First-principles data

compound & system & theory & remark & principal ²⁷Al hyperfine value (smallest in size) [MHz] & principal ²⁷Al hyperfine value (middle in size) [MHz] & principal ²⁷Al hyperfine value (largest in size) [MHz] \\
\hline
aluminium nitride (AlN) & defect pair of a Zr atom occupying an Al lattice site and a Si atom occupying an Al lattice site, charge 0, spin 1, about C1 symmetry, nucleus: Al with 4 N at 1.84 to 1.90 Å, 3.22 Å from the atom with the most spin & DFT-HSE06 & the isotropic part lacks core polarization & 10.1 & 10.9 & 12.8 \\